| Crystal | Space group | Theory | Electron λ_mfp (300 K, r2SCAN, any SOC correction applied) [nm] | Resistivity due to phonon scattering at room temperature, calculated with the r2SCAN functional and any correction for spin-orbit interaction [micro-ohm cm] |
|---|---|---|---|---|
| trigonal CaSc4B4ON2 | P3m1 | phonons alone in r²SCAN, at 300 K | 13.9 | 23.38 |